First-principles data

compound  symmetry  case  theory  remark  result
monoclinic MgCd2ZnO4  Cm  neutral V_Cd (site 4 of 4), 32-atom supercell, referenced to the pure elements  LDA  doubtful: it includes the strain energy of another functional's geometry  formation energy 5.64 eV
hexagonal Y6MnSn2  P-62m  (10-10) surface plane, 20.9 Å slab  r2SCAN  -  net magnetic moment 0.01 μB/atom
LaAuZn2In  I-4m2  (100) surface, 6.5 Å film  r2SCAN  -  work function 3.57 eV
tetragonal KInTe2  I4/mcm  neutral V_K, simulation box of 32 atoms  HSE06  -  calculated widest gap near the Fermi level 1.599 eV; largest spin moment on one atom 0.050 μB
half-Heusler TiPtGe  F-43m  Ni substituting for Ti, 1 in 8  PBEsol  doubtful: the moment doesn't fit the electron count, so bands are partly filled on this k-mesh  calculated gap between filled and empty levels 0.000 eV
NbIr3  Pm-3m  -  AM05  -  density of states within about 0.4 eV of the Fermi level 0.445 states/eV per atom
orthorhombic LiZnCl3  Cmc21  atomically thin sheet, 2 monolayers  LDA  -  cleavage energy 0.19 J/m2
tetragonal PdCu4Zn5  P4/mmm  (1 1 0) surface plane, 6.3 Å slab  r²SCAN+D3(BJ)  -  density of states within about 0.2 eV of the Fermi level 0.312 states/eV per atom